sodium lithium uranium oxide (Na2Li4UO6) (space group No. 164) / PBEsol+U+D3(BJ) / lowest optical-branch frequency at the BZ center (negative for an imaginary mode): -172.7 cm⁻¹
Pt-Pd-Zn compound Pt5PdZn4 (space group No. 123) / MACE-MPA-0 (machine-learned potential) / lowest optical-branch frequency at the BZ center (negative for an imaginary mode): 38.93 cm⁻¹
barium titanium tin oxide (Ba2TiSnO6) (space group No. 225), biaxial ε_∥ = -1.5%, (001) plane / DFT (PBEsol) / lowest optical-branch frequency at the BZ center (negative for an imaginary mode): 100.1 cm⁻¹ / ε_∞ (isotropic average): 5.272 / orientationally averaged refractive index in the long-wavelength limit: 2.296 / Δn (n_e − n_o): -0.004
W-Ru-Al compound WRu5Al4 (space group No. 123) / PET-OMat-S (machine-learned potential) / lowest optical-branch frequency at the BZ center (negative for an imaginary mode): 69.26 cm⁻¹
Pb4MnSe2Te3 (space group No. 107) / PET-OMat-S (machine-learned potential) (remark: not the ground state) / lowest optical-branch frequency at the BZ center (negative for an imaginary mode): -72.17 cm⁻¹
niobium palladium oxide (Nb3PdO8) (space group No. 8) / DFT (PBEsol) / lowest optical-branch frequency at the BZ center (negative for an imaginary mode): 22.85 cm⁻¹
rubidium lanthanum yttrium oxide (Rb2LaYO4) (space group No. 10) / SevenNet-0+D3(BJ) (machine-learned potential) / lowest optical-branch frequency at the BZ center (negative for an imaginary mode): 65.77 cm⁻¹
magnesium copper tin telluride (MgCu2SnTe4) (space group No. 121) / PET-OMat-S+D3(BJ) (machine-learned potential) / lowest optical-branch frequency at the BZ center (negative for an imaginary mode): 37.15 cm⁻¹